Computed values

Calculations on a Si atom (bonded to 2 F, and to 2 Si of the surface) of intact adsorbed SiF2 on bare, unpassivated (001) surface of the C54 polymorph of TiSi2 (coverage 0.64 per nm²) with r²SCAN ΔSCF on r²SCAN+rVV10 geometries (remark: its lab check passed, but had no case like this; the thin slab distorts; the surface is metastable, as it has a lower form; a bond of the surface opens) yield a Si 2p3/2 binding energy (referenced to the Fermi level, calibrated to one measured line) of 100.74 eV, a ΔE_B(Si 2p3/2) relative to the substrate line of 1.77 eV, an initial-state part of BE(Si 2p3/2) − BE(substrate Si 2p3/2) of 1.33 eV and a final-state (screening) contribution to the Si 2p3/2 binding energy shift from the substrate line of 0.44 eV.
Calculations on a surface Si atom (bonded to 4 Ni and Si, and to Zr of the adsorbate; 0.2 Å above the adsorbate-free surface's top heavy atom) beside intact adsorbed ZrCp(NMe2)3 on clean NiSi(010) slab (Miller indices referred to the Pnma cell with b shortest) (coverage 0.44 per nm²) with PBEsol ΔSCF on r²SCAN+rVV10 geometries (remark: its lab check passed, but had no case like this; the thin slab distorts; the surface is metastable, as it has a lower form; partly dissociated, with a bond stretched by over 18%) yield a Si 2p3/2 binding energy (referenced to the Fermi level, calibrated to one measured line) of 99.07 eV and a ΔE_B(Si 2p3/2) relative to the substrate line of -0.69 eV.
Calculations on a surface Si atom (bonded to 3 N, and to N of the adsorbate; 0.2 Å below the adsorbate-free surface's top heavy atom; Si-N 1.73 to 1.76 Å, Si-adsorbate N 1.85 Å) beside intact adsorbed Ta(NMe2)5 on bare β-Si3N4 (0001) surface (coverage 0.67 per nm²) with HSE06 ΔSCF on r²SCAN+rVV10 geometries (remark: its lab check passed, but had no case like this; the surface is metastable, as it has a lower form; at best metastable, as a reacted form is lower) yield a Si 2p3/2 core-level binding energy (CLBE, from the surface's pre-adsorption vacuum level, aligned to one measured peak) of 107.45 eV and a ΔE_B(Si 2p3/2) relative to the substrate line of 0.63 eV.
Calculations on a Si atom (in H2IO3Si; bonded to H, O and I, and to O of the surface) of the adsorbed product of the step O-SiH2I* + O3 → O-SiHI(OOOH)* (earlier: SiH2I2 binds at O-H and loses I as HI) on (101) face of alpha-cristobalite SiO2 carrying 4.9 hydroxyls per square nanometre as single silanols (coverage 0.61 per nm²) with PBEsol ΔSCF on r²SCAN+rVV10 geometries (remark: its lab check passed, but had no case like this; the product may have lower forms) yield a Si 2p3/2 core-level binding energy (CLBE, from the surface's pre-adsorption vacuum level, aligned to one measured peak) of 108.23 eV and a ΔE_B(Si 2p3/2) relative to the substrate line of -0.17 eV.
Calculations on a surface Si atom (bonded to 3 Si, and to Ru of the adsorbate; 3.2 Å below the adsorbate-free surface's top heavy atom) beside reacted RuO4 (split into ORu (on Si) and 3 × O (on Si)) on Si(100)-2×1 surface saturated with H–Si–Si–NH2 dimers, all oriented the same way within a row (coverage 0.85 per nm²) with PBEsol ΔSCF on r²SCAN+rVV10 geometries (remark: its lab check passed, but had no case like this; other products may be lower) yield a Si 2p3/2 core-level binding energy (CLBE, from the surface's pre-adsorption vacuum level, aligned to one measured peak) of 102.98 eV and a ΔE_B(Si 2p3/2) relative to the substrate line of -0.40 eV.
Calculations on a Si atom (bonded to 3 C and Cl) of intact adsorbed SiMe3Cl on fluorinated wurtzite ZnO(10-10), with 11.9 F per nm² (coverage 0.75 per nm²) with r²SCAN ΔSCF on r²SCAN+rVV10 geometries (remark: its lab check passed, but had no case like this; the surface is metastable, as it has a lower form; at best metastable, as a reacted form is lower; a bond of the surface opens) yield a Si 2p3/2 core-level binding energy (CLBE, from the surface's pre-adsorption vacuum level, aligned to one measured peak) of 107.82 eV.
Calculations on a Si atom (in ClH2Si; bonded to 2 H and Cl, and to O of the surface) of the adsorbed product of the step O-H* + SiH2Cl2 → O-SiH2Cl* + HCl on OH-terminated anatase TiO2(001) (4.7 terminal OH nm⁻²) (coverage 0.78 per nm²) with HSE06 ΔSCF on r²SCAN+rVV10 geometries (remark: its lab check passed, but had no case like this; the real surface's full reconstruction is left out; the product may have lower forms) yield a Si 2p3/2 core-level binding energy (CLBE, from the surface's pre-adsorption vacuum level, aligned to one measured peak) of 107.40 eV.
With r²SCAN ΔSCF on r²SCAN+rVV10 geometries, we obtain for a surface Si atom (bonded to Si and Ge, and to F and N of the adsorbate; 0.4 Å below the adsorbate-free surface's top heavy atom) beside reacted NF3 (split into FN (on Ge and Si), F (on Si) and F (on Ge)) on uncovered (100) face of Si0.5Ge0.5, reconstructed into asymmetric dimers with primitive (2×2) periodicity (coverage 0.82 per nm²) (remark: one random arrangement of the alloy; other products may be lower) a Si 2p3/2 core-level binding energy (CLBE, from the surface's pre-adsorption vacuum level, aligned to one measured peak) of 105.51 eV, a ΔE_B(Si 2p3/2) relative to the substrate line of 1.30 eV, an initial-state part of BE(Si 2p3/2) − BE(substrate Si 2p3/2) of 0.59 eV and a final-state (screening) contribution to the Si 2p3/2 binding energy shift from the substrate line of 0.71 eV.
Calculations on a Si atom (in a molecule with no bond to the surface; bonded to 3 O and C) of intact adsorbed SiPh(OMe)3 on hydroxylated α-Al2O3(0001) termination with 15.3 μ-OH/nm² (coverage 0.73 per nm²) with r²SCAN ΔSCF on r²SCAN+rVV10 geometries (remark: its lab check passed, but had no case like this) yield a Si 2p3/2 core-level binding energy (CLBE, from the surface's pre-adsorption vacuum level, aligned to one measured peak) of 106.96 eV.
Calculations on a Si atom (in SiH; bonded to H, and to 3 Co of the surface) of the adsorbed product of the step SiH3* → SiH2* + H* (earlier: SiH4 dissociates at its bond to H) on Co(0001) (clean surface) (coverage 1.19 per nm²) with PBEsol ΔSCF on r²SCAN+rVV10 geometries (remark: its lab check passed, but had no case like this; the product may have lower forms) yield a Si 2p3/2 binding energy (referenced to the Fermi level, calibrated to one measured line) of 99.45 eV.
Calculations on a Si atom (in ClH2Si; bonded to 2 H and Cl, and to O of the surface) of reacted SiH2Cl2 (split into ClH2Si (on La and O) and Cl (on La)) on bare hexagonal La2O3(0001) (coverage 0.83 per nm²) with r²SCAN ΔSCF on r²SCAN+rVV10 geometries (remark: its lab check passed, but had no case like this; other products may be lower; a little less sure, as it converged slowly) yield a Si 2p3/2 core-level binding energy (CLBE, from the surface's pre-adsorption vacuum level, aligned to one measured peak) of 106.46 eV.
With r²SCAN ΔSCF on r²SCAN+rVV10 geometries, we obtain for a Si atom (in C2H6Si; bonded to 2 C, and to 3 Ta of the surface) of reacted SiMe3Cl (split into C2H6Si (on Ta), CH3 (on Ta) and Cl (on Ta)) on bare θ-TaN(0001), ending in Ta (coverage 1.12 per nm²) (remark: its lab check passed, but had no case like this; the surface is metastable, as it has a lower form; other products may be lower) a Si 2p3/2 binding energy (referenced to the Fermi level, calibrated to one measured line) of 99.35 eV.
With PBEsol ΔSCF on r²SCAN+rVV10 geometries, we obtain for a surface Si atom (bonded to 3 Co and 3 Si, and to Cl and Mo of the adsorbate; 0.1 Å below the adsorbate-free surface's top heavy atom) beside intact adsorbed MoOCl4 on (111)-oriented CoSi2 with a bare surface ending in the atomic planes Si, Co, Si (coverage 0.91 per nm²) (remark: its lab check passed, but had no case like this; partly dissociated, with a bond stretched by over 18%; at best metastable, as a reacted form is lower) a Si 2p3/2 binding energy (referenced to the Fermi level, calibrated to one measured line) of 99.50 eV and a ΔE_B(Si 2p3/2) relative to the substrate line of -0.08 eV.
Calculations on a surface Si atom (bonded to 3 C, and to O of the adsorbate; 0.1 Å below the adsorbate-free surface's top heavy atom) beside intact adsorbed MeOH on bare 4H-SiC(11-20) (coverage 0.93 per nm²) with PBEsol ΔSCF on r²SCAN+rVV10 geometries (remark: at best metastable, as a reacted form is lower) yield a Si 2p3/2 core-level binding energy (CLBE, from the surface's pre-adsorption vacuum level, aligned to one measured peak) of 105.74 eV and a ΔE_B(Si 2p3/2) relative to the substrate line of 0.17 eV.
With PBEsol ΔSCF on r²SCAN+rVV10 geometries, we obtain for a Si atom (bonded to 2 Cl, and to 3 Mo of the surface) of intact adsorbed SiCl2 on Mo(110) (clean surface) (coverage 0.89 per nm²) (remark: its lab check passed, but had no case like this; at best metastable, as a reacted form is lower) a Si 2p3/2 binding energy (referenced to the Fermi level, calibrated to one measured line) of 100.18 eV.
Calculations on a Si atom (in C8H23N2Si; bonded to 2 H and 2 N, and to 2 Ru of the surface) of reacted SiH2(NEt2)2 (turned into C8H23N2Si (with H from the slab, on Ru)) on Ru(0001), with a full layer of H in fcc hollows (coverage 0.63 per nm²) with PBEsol ΔSCF on r²SCAN+rVV10 geometries (remark: its lab check passed, but had no case like this; other products may be lower) yield a Si 2p3/2 binding energy (referenced to the Fermi level, calibrated to one measured line) of 101.05 eV.
With r²SCAN ΔSCF on r²SCAN+rVV10 geometries, we obtain for a Si atom (bonded to 3 H and N; Si-N 1.75 Å; one of 2 alike) of intact adsorbed trisilylamine on fluorinated (-111) facet of m-HfO2 (θ_F = 18.3 nm⁻²) (coverage 0.76 per nm²) (remark: its lab check passed, but had no case like this; the surface is metastable, as it has a lower form; a bond of the surface opens) a Si 2p3/2 core-level binding energy (CLBE, from the surface's pre-adsorption vacuum level, aligned to one measured peak) of 106.72 eV.
With HSE06 ΔSCF on r²SCAN+rVV10 geometries, we obtain for a Si atom (in Cl2HSi; bonded to H and 2 Cl, and to N of the surface) of reacted SiHCl3 (split into Cl2HSi (on Al and N) and Cl (on Al)) on clean (10-10)-oriented AlN surface (coverage 1.08 per nm²) (remark: its lab check passed, but had no case like this; other products may be lower) a Si 2p3/2 core-level binding energy (CLBE, from the surface's pre-adsorption vacuum level, aligned to one measured peak) of 107.62 eV.
With HSE06 ΔSCF on r²SCAN+rVV10 geometries, we obtain for a Si atom (in Cl5Si2; bonded to 3 Cl and Si) of the adsorbed product of the step O-H* + Si2Cl6 → O-Si(SiCl3)Cl2* + HCl (SiCl3 = trichlorosilyl) on hydroxylated rutile SnO2(110), with 4.7 terminal OH and 4.7 bridging OH per nm² (coverage 0.78 per nm²) (remark: its lab check passed, but had no case like this; the product may have lower forms) a Si 2p3/2 core-level binding energy (CLBE, from the surface's pre-adsorption vacuum level, aligned to one measured peak) of 108.09 eV.
With r²SCAN ΔSCF on r²SCAN+rVV10 geometries, we obtain for a Si atom (in ClH2Si; bonded to 2 H and Cl, and to As of the surface) of reacted SiH2Cl2 (split into ClH2Si (on As) and Cl (on Ga)) on clean (110)-oriented In0.5Ga0.5As surface (coverage 0.69 per nm²) (remark: its lab check passed, but had no case like this; the alloy is an ordered stand-in; other products may be lower) a Si 2p3/2 core-level binding energy (CLBE, from the surface's pre-adsorption vacuum level, aligned to one measured peak) of 106.31 eV.
With PBEsol ΔSCF on r²SCAN+rVV10 geometries, we obtain for a Si atom (in C3H9Si; bonded to 3 C, and to N of the surface) of the adsorbed product of the step SiMe3(NHSiMe3) → SiMe3* + NHSiMe3* on clean (100)-oriented TiN surface (coverage 0.86 per nm²) (remark: its lab check passed, but had no case like this; the program warned about the relaxation's electronic state; the product may have lower forms; the hole is probably overscreened in this small cell) a Si 2p3/2 binding energy (referenced to the Fermi level, calibrated to one measured line) of 101.53 eV.
Calculations on a Si atom (in C3H9Si; bonded to 3 C, and to O of the surface) of reacted SiMe3Cl (split into C3H9Si (on O) and Cl (on W)) on W(110)-(2×1) with 0.5 ML of O in threefold hollow sites (coverage 0.88 per nm²) with RPBE ΔSCF on r²SCAN+rVV10 geometries (remark: its lab check passed, but had no case like this; other products may be lower) yield a Si 2p3/2 binding energy (referenced to the Fermi level, calibrated to one measured line) of 101.04 eV.